r2SCAN gives Zr4IrC2 (Cmcm, #63) a real permittivity ε′ at 633 nm of 0.71 and an ε″(633 nm) of 15.

r2SCAN predicts that TaFe4Ag (F-43m, #216) has a μ0M of 1.24 T and a spin polarization at the Fermi level of -60 %.

HSE06 gives Ga27As25N2 (P1, #1) a calculated E_gap of 0.85 eV.

r2SCAN+U gives Nd2NiMnO6 (P2_1/c, #14) a density-of-states mass of conduction electrons of 2.0 m_e, an effective density of states in the conduction band at room temperature of 7e+19 cm⁻³, a CB1–CB2 separation within the CBM spin channel of 0.00 eV, a spin splitting between the conduction band edges of 0.96 eV, a hole effective mass of 1.2 m_e and a valence-band density-of-states effective mass of 1.8 m_e.

r2SCAN gives BaAg6Se4 (I4/mmm, #139) an ε2 at 0.5 eV excluding the intraband (Drude) term of 3.8, an ε2 at 0.75 eV excluding the intraband (Drude) term of 3.8, an ε2 at 1 eV excluding the intraband (Drude) term of 4.0, an ε2 at 1.25 eV excluding the intraband (Drude) term of 4.7, an ε2 at 1.5 eV excluding the intraband (Drude) term of 3.2 and an ε2 at 2 eV excluding the intraband (Drude) term of 7.0.

r2SCAN+rVV10 gives NaScGe2Cl8 (P-1, #2) a valence-band density-of-states effective mass of 2.2 m_e, a VB effective density of states at room temperature of 8.4e+19 cm⁻³ and an energy spacing of the two uppermost valence bands of 0.08 eV.

r2SCAN gives Rb2HgZn3F12 (P2_1/m, #11) an average Bader volume per Rb atom of 27.7 Å3, an average Bader volume per Hg atom of 15.7 Å3, an average Bader volume per Zn atom of 7.8 Å3 and an average Bader volume per F atom of 14.6 Å3.

r2SCAN predicts that Sb7O5F11 (C2, #5) has an electron band mass of 2.70 m_e.

r2SCAN predicts that Y4NiTe (Pnma, #62) has a number of electrons in occupied 4d states per Y atom of 2.2, an occupied Y 4d band center relative to the Fermi level of -1.56 eV, a number of electrons in occupied 3d states per Ni atom of 8.8, an occupied Ni 3d band center relative to the Fermi level of -1.93 eV, a number of electrons in occupied 5s states per Te atom of 1.6 and an occupied Te 5s band center relative to the Fermi level of -12.50 eV.

r2SCAN+rVV10 shifted to the HSE06 gap predicts that Rb3Mg2NpS6 (C2/m, #12) has a refractive index along c* at a wavelength of 589 nm of 2.29, a RI at 589 nm (vibration direction 18° from a) of 2.47 and a principal refractive index at 589 nm (18° from b) of 2.54.

r2SCAN predicts that Ca3La2Mg4 (P-3m1, #164) has an atomic volume of 32.8 Å^3/atom.

r2SCAN predicts that Mg2Ir2In (P4/mbm) has a reflectance (λ = 450 nm) of 46 %, a reflectance (λ = 550 nm) of 55 %, a reflectance (λ = 633 nm) of 60 % and a reflectance (λ = 650 nm) of 59 %.